Compound, Space group, Functional, Remark, Result
MgCdS2, Pna21, DFT (r2SCAN), -, ΔHf -1.23 eV atom⁻¹
orthorhombic Rh-Au-In compound Rh3Au2In8, Cmmm, DFT (r2SCAN), -, L* value 77; colour parameter a* 4; b* (CIELAB color) 2; C*ab 4
VW4Cr3, P4/mmm, DFT (r2SCAN), -, bulk resistivity times mean free path along the axis where the product is largest 11.4 ×10⁻¹⁶ Ω m²
monoclinic RbCuTiTe2Se, P2_1/m, r²SCAN+rVV10, -, density of states at the Fermi level 0.14 per eV per atom
monoclinic CsTlGeSeS2, C2/m, r²SCAN+rVV10, -, shortest Ge–S bond length 2.18 angstrom; shortest Ge–Se bond length 2.30 angstrom; shortest Tl–S bond length 2.96 angstrom; shortest Cs–S bond length 3.53 angstrom
orthorhombic SrScCmO4, Cmc2_1, DFT (r2SCAN), -, abs(ms) on Cm (SOC) 6.10 μ_B
monoclinic NiTeSe, Cm, hybrid DFT (HSE06), -, calculated energy band gap 0.00 eV
Ca2Rh4CuSb3, P-4m2, DFT (r2SCAN), -, magnitude of CQ(Cu) 2.54 MHz; Cu NQR frequency ν_NQR (highest line) 1.27 MHz
cubic Ba4NpZr3O12 (barium neptunium zirconium oxide), Im-3m, DFT (r2SCAN), -, conduction-band effective mass 16.00 m_e
Zr2Cu2Si3, Cmcm, DFT (r2SCAN), -, imaginary part of the dielectric constant due to interband transitions at 0.5 eV 70; imaginary part of the dielectric constant due to interband transitions at 0.75 eV 45; imaginary part of the dielectric constant due to interband transitions at 1 eV 32; imaginary part of the dielectric constant due to interband transitions at 1.25 eV 30; imaginary part of the dielectric constant due to interband transitions at 1.5 eV 22; imaginary part of the dielectric constant due to interband transitions at 2 eV 23
Nb4VIr5, P4/mmm, DFT (r2SCAN), -, Nb 4d PDOS at EF (states/eV/Nb atom) 0.90; V 3d PDOS at EF (states/eV/V atom) 0.86; Ir 5d PDOS at EF (states/eV/Ir atom) 0.37
Cu3NiF6, P-1, r²SCAN+U, -, second-order elastic constant C44 17.5 GPa; second-order elastic constant C55 16.5 GPa; second-order elastic constant C66 11.2 GPa; second-order elastic constant C14 4.8 GPa; second-order elastic constant C15 12.8 GPa; second-order elastic constant C16 5.2 GPa
monoclinic CsBaVS4 (cesium barium vanadium sulfide), P2_1/m, r²SCAN+rVV10, -, volume 29.5 A^3/atom
orthorhombic Lu2ReB6 (lutetium rhenium boride), Pbam, DFT (r2SCAN), -, bulk resistivity times mean free path along the axis where the product is largest 84.3 ×10⁻¹⁶ Ω m²
monoclinic Ba2Mn(AsO4)2, P2_1/c, r²SCAN+U, -, elastic shear modulus 24.4 GPa; elastic modulus (E) 64.6 GPa; lateral contraction ratio ν 0.32; density 4.78 g/cm³; incompressibility K 60.6 GPa; universal anisotropic index 0.57
monoclinic Zr3NiSi3 (zirconium nickel silicide), C2/m, DFT (r2SCAN), "metallic, and in good metals electrons carry most of the heat", K/μ 1.65; longitudinal acoustic velocity 6.92 km/s; speed of sound (transverse waves) 4.01 km/s; average speed of sound 4.45 km/s; Debye temperature (ΘD) 521 K; minimum lattice thermal conductivity 1.3 W/m-K
Ti4MnBi2, I4/mcm, r²SCAN with spin–orbit coupling, -, magnetic anisotropy energy density -0.84 MJ/m³; magnetic anisotropy energy (MAE) -0.73 meV per magnetic atom; spin-only saturation magnetization μ₀M_s 0.08 T
monoclinic Zr2PdGe2 (zirconium palladium germanide), C2/m, DFT (r2SCAN), -, zirconium 4d occupation number per atom 3.1; Zr 4d-band center vs. EF (occupied states) -2.21 eV; palladium 4d occupation number per atom 9.2; Pd 4d-band center vs. EF (occupied states) -4.05 eV; germanium 4s occupation number per atom 1.3; Ge 4s-band center vs. EF (occupied states) -9.50 eV
MgPd4Sn3, I4/mmm, DFT (r2SCAN), -, magnitude of CQ(Pd) 13.2 MHz; Pd NQR frequency ν_NQR (highest line) 3.51 MHz
orthorhombic CsNa2As (cesium sodium arsenide), Pmmn, r²SCAN+rVV10 shifted to the HSE06 gap, -, calculated absorption onset relative to the band gap 0.26 eV; direct-transition absorption onset at α = 10 × 10⁴ cm⁻¹ 2.05 eV; direct-transition absorption coefficient α(589 nm) 11 per μm; theoretical maximum power conversion efficiency of a 0.5 μm thick solar cell from direct absorption 21.4 %
trigonal Tl3Zn2MnF9 (thallium zinc manganese fluoride), P-3m1, r²SCAN+U, -, energy separation to the next valence band of the same spin 0.10 eV
trigonal Ti3GeCN, P-3m1, DFT (r2SCAN), -, bulk modulus 197 GPa
triclinic C11H5F4NO, P-1, DFT (r2SCAN), -, "bandgap (r2SCAN, SOC not included) 2.74 eV"
monoclinic Fr2AmF7 (francium americium fluoride), C2/c, DFT (r2SCAN), -, average QTAIM charge of Fr 0.96 e; average QTAIM charge of Am 2.90 e; average QTAIM charge of F -0.69 e
C6H20Cl4N4, C2/m, r²SCAN with spin–orbit coupling, -, r2SCAN band gap with spin-orbit coupling 4.18 eV
rhombohedral Ti2NbN (titanium niobium nitride), R-3m, DFT (r2SCAN), -, ΔHf -1.03 eV atom⁻¹
triclinic TlPdH2Cl8, P-1, r²SCAN+rVV10, -, Pd-site μ_spin magnitude (incl. SOC) 0.54 μ_B
tetragonal Ba2Zn3Al4Si (barium zinc aluminum silicide), P-4m2, DFT (r2SCAN), -, barium 5p occupation number per atom 5.9; Ba 5p-band center vs. EF (occupied states) -13.29 eV; zinc 3d occupation number per atom 10; Zn 3d-band center vs. EF (occupied states) -7.38 eV; aluminum 3p occupation number per atom 2.8; Al 3p-band center vs. EF (occupied states) -2.58 eV
trigonal Rb3MgCd2F9 (rubidium magnesium cadmium fluoride), P-3m1, DFT (r2SCAN), -, m* of holes parallel to the (001) plane 4.8 m_e; mh* along c 7.9 m_e
tetragonal LaRuRhAs2 (lanthanum ruthenium rhodium arsenide), I-4m2, DFT (r2SCAN), -, density of states at the Fermi level 0.42 per eV per atom
orthorhombic Y-Mn-Co compound YMnCo, Imma, DFT (r2SCAN), -, magnetization M 1.31 Bohr magnetons per atom
FrIn3Br8, P-3m1, r²SCAN+rVV10, -, energy above the convex hull 106 meV/atom; density 3.50 g/cm³; DFT+SOC formation energy -1.049 eV atom⁻¹